{"formula": "Ca2Au7", "sg": "Cmcm", "xc": "DFT (r2SCAN)", "average volume per atom [Å3/atom]": 20.1}